Calculated properties

1. transition state of the gas-phase protolysis RuCp2 + CH3SH → Ru(CH3S)Cp + CpH, singlet-state reaction: ωB97X-D3(BJ) length of the breaking Ru–C bond 2.13 angstrom, MBO of the breaking Ru–C bond 1.40, length of the breaking H–S bond 1.63 angstrom, MBO of the breaking H–S bond 0.46, length of the forming Ru–S bond 2.34 angstrom, Mayer bond order (MBO) of the Ru–S bond being formed 0.75